DFT results

At the DFT-HSE06 level, Hg$_{6}$GeS$_{8}$ in P-42m shows a theoretical least direct gap of 1.13 eV and a theoretical band gap with spin-orbit coupling of 1.11 eV.